## W5V8 [R-3m], neutral W vacancy defect (15-fold site), 52-atom cell, V-rich growth conditions
DFT-HSE06 results
remark: doubtful: it includes the strain energy of another functional's geometry
formation energy: 5.8 eV

## Y2LaMg2 [Cmcm]
DFT-r2SCAN results
computed band gap: 0.0 eV

## ZrHf2S4Te2 [P-3m1], neutral Te vacancy defect, 36-atom simulation cell
r²SCAN+D3(BJ) results
density of states within about 0.4 eV of the Fermi level: 0.275 states/eV per atom

## NbV6Mo2, (001) film, about 9 Å thick (on the ordered crystal's own axes), with Ti for the outermost V
DFT-PBEsol results
density of states within about 0.2 eV of the Fermi level: 1.270 states/eV per atom

## MoWNbSe6 [Cm], Bi atom occupying a Se lattice site (site 3 of 6), 1 out of 18
r²SCAN+SOC results
density of states within about 0.4 eV of the Fermi level: 0.331 states/eV per atom

## ordered GaSe0.75S0.25 [Pmc21], neutral Ga vacancy defect (site 2 of 4), relative to the pure elements, supercell of 32 atoms
PET-OMat-S (machine-learned potential) results
remark: doubtful: it includes the strain energy of another functional's geometry
formation energy: 1.9 eV

## CrRu3 [P63/mmc], (0001) surface, 6.3 Å film
MGGAC results
remark: doubtful
net magnetic moment: 0.3 μB/atom

## AlCuCoTa [F-43m], Mn atom occupying a Co lattice site, 1 out of 8
DFT-r2SCAN results
remark: doubtful: the moment doesn't fit the electron count, so bands are partly filled on this k-mesh
net spin moment of the cell: 0.826 μB
largest spin moment on one atom: 1.605 μB

## SnAt2 [P63mc], two-dimensional (2D) nanosheet, layer count 2
DFT-r2SCAN results
mean electron effective mass: 0.19 m_e

## TaTi2Si6 [C222], Hf atom occupying a Ta lattice site, 1 out of 4
DFT-HSE06 results
substitution energy: 0.5 eV

## Ni3Fe3Mn2 [P4mm]
DFT-r2SCAN results
density of states within about 0.4 eV of the Fermi level: 0.625 states/eV per atom
spin polarisation near the Fermi level: -48.80 %
largest spin moment on one atom: 3.645 μB

## BiPd4BaP2 [P4/mmm], neutral Pd vacancy defect, 32-atom simulation cell
HISS results
density of states within about 0.4 eV of the Fermi level: 0.396 states/eV per atom

## GaCuGe [F-43m], Al atom occupying a Ga lattice site, 1 out of 8
r²SCAN+rVV10 results
density of states within about 0.4 eV of the Fermi level: 0.306 states/eV per atom

## UCuSb2 [P4/nmm], (101) surface, 3.9 Å film
DFT-r2SCAN results
remark: doubtful: the cell isn't fully relaxed
net magnetic moment: 0.8 μB/atom

## GaIn4AsSb4 [R3m], (11-20) surface, 4.5 Å thick film
DFT-r2SCAN results
electron affinity: 3.7 eV

## CdHg3ZnTe5 [Cm], neutral Te vacancy (site 4 of 5), 30-atom cell
DFT (LDA) results
computed widest gap near the Fermi level: 0.369 eV
computed gap between filled and empty levels: 0.369 eV

## Nb3Ru4Cu [I4/mmm], (100) surface, 8.8 Å film
DFT-HSE06 results
remark: doubtful: it includes the strain energy of another functional's geometry
surface energy: 2.7 J/m2

## U3Al2Si3 [I4cm], Nb substituting for U (10-fold site), 1 in 12
DFT-PBEsol results
density of states within about 0.4 eV of the Fermi level: 1.604 states/eV per atom
spin polarisation near the Fermi level: 10.53 %
net spin moment of the cell: 2.235 μB
largest spin moment on one atom: 1.302 μB

## tI32-BaGe3, La atom occupying a Ba lattice site (12-fold site), 1 out of 8
DFT-r2SCAN results
density of states within about 0.4 eV of the Fermi level: 0.370 states/eV per atom

## Mg2Al2Se3Te2 [P-3m1]
PBEsol+D3(BJ) results
formation energy: -0.8 eV/atom

## ReRb2I6 [Fm-3m]
DFT (LDA) results
remark: not the ground state
mean electron effective mass: 0.85 m_e

## AuPt3 [P4/mmm], (110) surface, 7.9 Å thick film
DFT-r2SCAN results
density of states within about 0.2 eV of the Fermi level: 1.270 states/eV per atom

## Pt2SnTiSe8 [Cm], two-dimensional (2D) nanosheet, layer count 3
DFT-r2SCAN results
remark: doubtful: the reference from which the result counts may be unsound
electron affinity: 4.9 eV

## NbZrHf2S8 [P3m1], N atom occupying a S lattice site (site 1 of 8), 1 out of 24
r²SCAN+D3(BJ) results
lattice constant a: 3.564 Å
lattice constant c: 23.20 Å
mean distance from the doped site to its 3 nearest neighbours: 2.040 Å
change in volume per atom: -1.933 %